First-principles data

Crystal, Symmetry, Case, Functional, Remark, Result
bare Al(111) surface, -, "band of the symmetric Si-C stretch of CH3 bonded to Si (one mode per cell) at the reacting site after the step SiMe3(NMe2) → SiMe3* + NMe2*, cell covering 1.1 square nanometres", DFT (PBEsol), the product may have lower forms, mean length of the stretching bonds 1.888 Å
"Ga vacancy near the Si₃N₄/Al₀.₂₅Ga₀.₇₅N interface, polar faces", -, "3.9 Å into Al₀.₂₅Ga₀.₇₅N from interface 2, N-face Al₀.₂₅Ga₀.₇₅N (000-1) / Si₃N₄, 4-fold N coordination", HSE06 hybrid DFT, one site in one model; a metastable level; the defect moves or rebonds away from this site; this method missed its lab check; includes rebonding, vertical level above valence band of Al0.25Ga0.75N (charge +2 to +1) 2.96 eV; relaxation energy after the vertical transition (charge +2 to +1) 2.14 eV; mass-weighted displacement ΔQ between the charge states (+2/+1) 11.9 amu^½ Å
"Pca2₁ HfO₂ with 6.25% Lu on cation sites, compensated by vacancies on 1.56% of O sites", -, "(111) film, biaxial strain ε = 0%, one quasi-random cation arrangement in a Hf₃₀Lu₂O₆₃ cell", r²SCAN+rVV10, -, effective coordination number of Lu 6.3; mean bond length of Lu 2.215 Å; effective coordination number of Hf 6.7; mean bond length of Hf 2.129 Å; effective coordination number of O 3.4; mean bond length of O 2.132 Å
"Ga vacancy near the SiO₂/Al₀.₂₅Ga₀.₇₅N interface, polar faces", -, "site 3.2 Å inside Al₀.₂₅Ga₀.₇₅N from interface 1, where the metal face (0001) of Al₀.₂₅Ga₀.₇₅N meets SiO₂, with 4 N nearest neighbours", HISS, one site in one model; the same calculation in HSE06 missed its lab check, transition level above valence band of Al0.25Ga0.75N (0/-1) 2.03 eV; transition level above valence band of Al0.25Ga0.75N (-1/-2) 2.44 eV
"initially bare tetragonal SrTiO3(001), TiO2-ended, after adsorbing 7.4 HCl per nm²", -, 1.21 nm² cell, r²SCAN+rVV10, "a rebuilt layer, which a real surface needn't reach", number of broken back bonds in the cell 8
H2O adsorbed on Rh(111) precovered with 1.9 (Cp) per nm², -, 1.57 nm² cell, r²SCAN+rVV10//rev-vdW-DF2, the same calculation in rev-vdW-DF2 missed its lab check on clean surfaces; the slab's lower magnetic state isn't used, adsorption energy (negative if bound) -0.48 eV
alpha-quartz SiO2, P3221, "B on Si's site next to interstitial K, charge +1, spin 1/2, about C1 symmetry, nucleus: K with 7 O at 2.44 to 2.93 Å, part of the defect, 2.44 Å from the atom with the most spin", PBEsol on HSE06 geometries, the isotropic part lacks core polarization, isotropic ³⁹K hyperfine coupling a -1.44 MHz; axial ³⁹K hyperfine coupling b (A∥ = a + 2b) 0.11 MHz
(001)-oriented SnF₄ surface, -, "reaction Sn(acnac)2* + 2 F* → Sn vacancy + SnF2(acnac)2(g) (acnac = 4-iminopent-2-en-2-olate) at a top Sn atom (originally bonded to 6 F), simulation cell with a 1.65 nm² cross-section parallel to the surface", r²SCAN+rVV10, not checked against measurements, desorption energy of the etch product 4.43 eV
amorphous In-Ga-Zn oxide (In:Ga:Zn = 3:1:1), -, "O atom (bonded to 2 In and 2 Zn; to 2 In and 1 Zn without the defect; 3.59 Å from the defect) at interstitial H (charge -1; as H on metal; nearest metals Ga at 1.8 Å, In at 1.9 Å, Zn at 3.0 Å, In at 3.4 Å and In at 3.4 Å)", HSE06 on r²SCAN geometries, such values missed their lab check; a learned potential made the glass; usually not the lowest form at this charge, quadrupole coupling C_Q of ¹⁷O 4.48 MHz
gas-phase reaction Hf(CH3)2Cp2 + cyclo[OSiH2OSiH2OSiH2OSiH2] → Hf(OSiH2OSiH2OSiH2OSiH2(cyclo[CHCHCHCHCH]))(CH3)2Cp, -, second reactant: a molecular model of a siloxane ring of four Si; surface modeled: silica, PW6B95-D3(BJ)//ωB97X-D3(BJ), "not checked against measurements; another of the model's groups binds in the highest saddle, which may lie too low", "activation enthalpy at 298 K (from separated reactants, singlet path) 141.5 kJ/mol"
Pb on N's site in free-standing monolayer h-BN, -, -, rev-vdW-DF2, -, most stable charge with Fermi level in mid gap 0.00 e
a single C adatom on Ru(10-10), -, -, r²SCAN+rVV10, this method missed its lab check on barriers; the slab's magnetism may be an artefact, hopping diffusion barrier in the easiest direction 0.724 eV
C₂H₄ on hydroxylated β-Ga₂O₃(010) (5.8 terminal and 5.8 bridging OH per nm²), -, "molecular adsorption, coverage 0.73 nm⁻²", RPBE-D3//r²SCAN+rVV10, not checked against measurements, adsorption energy (negative if bound) -0.41 eV
baddeleyite (zirconium dioxide), -, "platinum-for-zirconium substitution, total magnetic moment 1 μB for q = -1 and 0 μB for q = -2, metastable configuration at q = -1", HSE06 hybrid DFT, "one charge is never the lowest (negative U); such barriers missed their lab check, and real ones can be far lower", classical capture barrier from the configuration-coordinate curves (electron capture at charge -1) 0.96 eV; Marcus capture barrier (electron capture at charge -1) 0.96 eV
amorphous phase of In-Ga-Zn-O with 1:4:1 cation stoichiometry, -, "O atom (bonded to 1 In, 1 Ga and 1 Zn; 3.54 Å from the defect) at an O vacancy holding one H (charge +1; as H on metal; the missing O was bonded to 1 In, 1 Ga and 1 Zn; nearest metals Ga at 2.1 Å, Zn at 2.1 Å, In at 2.7 Å, Ga at 2.7 Å and Zn at 3.1 Å)", r2SCAN meta-GGA, "not checked against measurements; a learned potential made the glass; without the cell's charged background, about 0.2 eV higher per unit of positive charge; with the core hole its sign may differ", initial-state O 1s binding-energy shift (relative to its element's mean in the defect-free film) 0.10 eV; initial-state O 1s binding-energy shift (relative to the same atom without the defect) 0.12 eV
"N substituting for O, with H added, near the a-Al₂O₃/a-InGaZnO₄ interface", -, "a-InGaZnO₄ side of interface 1, d = 2.5 Å", r2SCAN meta-GGA, one site in one model; the glass itself may hold the carrier; the passivant doesn't stay bonded at the defect; includes a wider rearrangement of the stack; an unsure charge correction; the same calculation in HSE06 missed its lab check, transition level above valence band of amorphous InGaZnO4 (+6/0) 1.06 eV